Computed values

| formula | symmetry | case | method | result |
|---|---|---|---|---|
| cubic perovskite strontium metasilicate | - | point defect Nb_Sr, 1 of 7 replaced | HSE06 hybrid DFT | computed maximum gap around the Fermi energy 3.195 eV; computed occupied-unoccupied gap 0.729 eV; net spin magnetization integrated over the cell 3 Bohr magnetons; max. atomic spin moment ms 2.302 Bohr magnetons |
| BaLi4As2 (10-11) surface | No. 166 | t_film = 11.4 Å | HSE06 hybrid DFT | surface energy γ 0.49 J/m2 |